Crystal  Space group  experimental value  Functional  Result
LaAu2Bi  P6_3/mmc  -  r²SCAN  hyperbolic window width ΔE 0.00 eV; chroma √(a*² + b*²) 6; lightness L* 75; a* value 6; b* -1; lowest plasma energy ħω_p over all polarisations 3.14 eV
4H-ZnS  P63mc  ZnS (phase not stated): electronic permittivity = 5.13  r2SCANh  high-frequency dielectric constant 5.17; frequency of the lowest-lying optic mode at the zone centre 57 cm⁻¹; maximum zone-center phonon frequency with LO-TO splitting 348 cm⁻¹